compound, symmetry, method, total magnetic moment per atom [μB/atom]
CsOs4P3, P4/mmm, GGA-PBE, 0.00